Calculated properties

r2SCAN run on wurtzite GaN [P63mc], B on Ga's site next to a vacancy of Ga, charge -1, C1 symmetry, local vibrational mode: the 4th highest of 6 found about its light atoms, in a phonon gap finished: mode kinetic energy fraction on the defect B = 0.23, normalized kinetic energy distribution (KED) weight in the mode for a neighboring N atom 1.64 Å away from the defect's B = 0.19, normalized kinetic energy distribution (KED) weight in the mode for a neighboring N atom 1.66 Å away from the defect's B = 0.14, normalized kinetic energy distribution (KED) weight in the mode for a neighboring N atom 1.68 Å away from the defect's B = 0.13, normalized kinetic energy distribution (KED) weight in the mode for a neighboring N atom 1.59 Å away from the defect's B = 0.12, angle between the c axis and the displacement of the defect B atom = 54 degrees
HSE06 on r2SCAN+rVV10 geometries run on polar orthorhombic (Pca21) ZrO2 with La on 6.25% of the cation sites and Nb on 6.25% of the cation sites, (001) film at 0% biaxial strain, one quasi-random Zr28La2Nb2O64 cell, lowest unconstrained path found for polarization reversal in 32 formula units (remark: not checked against measurements) finished: energy barrier to polarisation reversal, ΔE_b = 15.3 meV per formula unit
HSE06+D3(BJ) run on near-interface V_O, amorphous Al2O3 on 1L WSe2, site in the amorphous Al2O3 film, 2.1 Å off interface 2, CN = 3 (Al) (remark: one site in one model; not converged with the cell's size; a lower structure may be missing; this method missed its lab check) finished: +2/0 transition energy above the valence-band top of single-layer WSe2 = 0.12 eV, E_CBM(monolayer WSe2) − ε(+2/0) = 1.63 eV, +2/0 CTL referenced to the VBM of amorphous Al2O3 = 2.37 eV, (+2/0) charge transition level below the CBM of amorphous Al2O3 = 3.07 eV
ωB97M-V//ωB97X-D3(BJ) run on protolytic elimination of C2H6 from Ga(C2H5)(NH2)2 + NH3 to form Ga(NH2)3 in the gas phase finished: molar reaction enthalpy Δ_rH at T = 298 K = -44.2 kJ/mol, free enthalpy of reaction Δ_rG at 100 °C and 1 bar = -45.9 kJ/mol, free enthalpy of reaction Δ_rG at 200 °C and 1 bar = -47.0 kJ/mol, free enthalpy of reaction Δ_rG at 300 °C and 1 bar = -48.2 kJ/mol, free enthalpy of reaction Δ_rG at 400 °C and 1 bar = -49.5 kJ/mol